When an O atom (bonded to 2 In and 1 Ga at 1.81 to 2.20 Å) in amorphous InGaZnO4 of low density (5.24 g/cm³) (defect-free, quenched sample 5) is calculated with HSE06 on r²SCAN geometries (remark: such values missed their lab check; a learned potential made the glass), the ¹⁷O quadrupolar coupling constant C_Q is 5.83 MHz.